First-principles data

formula; symmetry; theory; CBM effective mass [m0]
NaInSe2O8; C2/m; r²SCAN; 0.52
PaNiLiO4; Imma; r2SCAN+U; 12.00
InBiBa2S5; Cmc2_1; r2SCAN+rVV10; 0.33
W2FeLi4SbO12; P1; r2SCAN+U; 0.90
Ba2OsO6H; Cm; r²SCAN; 2.80
C22H42Si2; P-1; r2SCAN+rVV10; 6.40
C10H7Cl2NO; P-1; r2SCAN+rVV10; 10.00
TlHgKTe; F-43m; r2SCAN+rVV10; 0.35
PuRb2Se3; C2/m; r2SCAN+rVV10; 11.00
Pd3Zn2O8; C2/m; r²SCAN; 1.20
AgLuRaS3; C2/m; r²SCAN; 0.47
AlIn4AgTe8; P-42m; r2SCAN+rVV10; 0.18
FrTlCuF6; Imma; r²SCAN; 1.70
Ti2YKO6; C2/c; r²SCAN; 5.90
CsMnBr3; R-3m; r2SCAN+U+rVV10; 1.50
C19H16ClRh; C2; r2SCAN+rVV10; 14.00
BeCuF5; C2/c; r²SCAN; 7.60
YbCa2AsCl3; P4/mmm; r2SCAN+rVV10; 0.38
Cs2HPO3; Pnma; r²SCAN; 1.70
NaUSb2S6; R3; r2SCAN+rVV10; 7.90
TlIn2GaCl4; P2/m; r2SCAN+rVV10; 0.34
NiAgCl4; P2/m; r2SCAN+U+rVV10; 1.90
TcCoO4Br; P-1; r2SCAN+U+rVV10; 18.00
Na2OsBr6; P21/c; r2SCAN+rVV10; 23.00